Within r2SCAN+D4, SeBr in R-3 is found to have a formation energy of 0.0 eV atom⁻¹.

Pb$_{3}$CdCa$_{5}$ in P-62m (treated as non-magnetic) was studied in DFT-r2SCAN, where its formation energy equals -0.6 eV atom⁻¹.

Within r2SCAN+rVV10, RaS·8H$_{2}$O in P2 is found to have a formation energy of -1.2 eV atom⁻¹.

VCuI$_{3}$ in P6$_{3}$/m was studied in DFT-r2SCAN, where its formation energy equals -0.6 eV atom⁻¹.

Within DFT-r2SCAN, CoNi3Ga in Cmmm is found to have a formation energy of -0.2 eV atom⁻¹.

Within rev-vdW-DF2, AuAgBr$_{2}$Cl$_{2}$ in P2$_{1}$/c is found to have a formation energy of -0.3 eV atom⁻¹.

Within DFT-PBE, AuZr$_{2}$ in I4/mmm is found to have a formation energy of -0.4 eV atom⁻¹.

Within r2SCAN+U, V$_{2}$MnAg$_{3}$O$_{8}$ in C2/m is found to have a formation energy of -1.6 eV atom⁻¹.

Within r2SCAN+rVV10, SnAg$_{2}$BaTe$_{4}$ in I222 is found to have a formation energy of -0.6 eV atom⁻¹.

RuAgF$_{6}$ in R-3 was studied in DFT-r2SCAN, where its formation energy equals -1.8 eV atom⁻¹.

Rh$_{7}$Zr in Fm-3m was studied in DFT-r2SCAN, where its formation energy equals -0.4 eV atom⁻¹.

Ta$_{3}$Zr$_{2}$Cl$_{2}$ in P-4m2 was studied in DFT-PBE, where its formation energy equals -0.6 eV atom⁻¹.

Within r2SCAN+rVV10, Ag3TaS4 in P-43m is found to have a formation energy of -0.5 eV atom⁻¹.

InCu$_{4}$Lu in F-43m was studied in DFT-r2SCAN, where its formation energy equals -0.3 eV atom⁻¹.

Na$_{8}$O$_{9}$P$_{2}$ in R-3 was studied in DFT-r2SCAN, where its formation energy equals -2.1 eV atom⁻¹.

NiAc$_{2}$O$_{4}$ in I4/mmm was studied in r2SCAN+U+rVV10, where its formation energy equals -3.0 eV atom⁻¹.

BeCaF$_{4}$ in Cmcm was studied in DFT-r2SCAN, where its formation energy equals -3.9 eV atom⁻¹.

Within DFT-HSE06, RuMnO$_{3}$ in R-3 is found to have a formation energy of -1.4 eV atom⁻¹.

Within r2SCAN+rVV10, ScO$_{2}$H$_{2}$Br in Pnma is found to have a formation energy of -2.1 eV atom⁻¹.

Pu2O2S in P-3m1 was studied in DFT-r2SCAN, where its formation energy equals -3.1 eV atom⁻¹.

Within r2SCAN+rVV10, elpasolite ScAgCs$_{2}$Br$_{6}$ is found to have a formation energy of -1.8 eV atom⁻¹.

CdNa$_{2}$Se$_{2}$ in I-42d was studied in r2SCAN+rVV10, where its formation energy equals -1.0 eV atom⁻¹.

Within r2SCAN+rVV10, V$_{2}$CdO$_{5}$Cl$_{2}$ in P2$_{1}$/m is found to have a formation energy of -2.1 eV atom⁻¹.

Co$_{3}$TiHf$_{2}$As$_{3}$ in P3m1 was studied in DFT-r2SCAN, where its formation energy equals -0.8 eV atom⁻¹.

Within DFT-r2SCAN, BeNa$_{2}$Si in Cmcm is found to have a formation energy of 0.0 eV atom⁻¹.

Within DFT-HSE06, PdSeO$_{4}$ in C2/c is found to have a formation energy of -0.5 eV atom⁻¹.

Within DFT-r2SCAN, Na2MnAlH6 in Fm-3m is found to have a formation energy of -0.1 eV atom⁻¹.

Within DFT-PBE, NbMoAs in Pnma is found to have a formation energy of -0.3 eV atom⁻¹.

TlIrK$_{2}$H$_{6}$ in Fm-3m was studied in DFT-r2SCAN, where its formation energy equals -0.3 eV atom⁻¹.

Within DFT-r2SCAN, RbAgBr3 in P21/c is found to have a formation energy of -1.0 eV atom⁻¹.

Within DFT-PBE, RuSc$_{2}$B$_{6}$ in P2/m is found to have a formation energy of -0.7 eV atom⁻¹.

Ir$_{5}$Sc$_{2}$B$_{3}$ in P4/mbm was studied in DFT-r2SCAN, where its formation energy equals -0.7 eV atom⁻¹.